DFT results

Calculations on monoclinic AgPtO2 (P2/m) with DFT-r2SCAN yield an electron effective mass of 0.63 m_e. Calculations on hexagonal Pr3Co11B4 (P6/mmm) with DFT-r2SCAN yield a nearest neighbours (Co–B) of 2.07 Å, a nearest neighbours (Co–Co) of 2.45 Å and a nearest neighbours (Pr–Co) of 2.92 Å.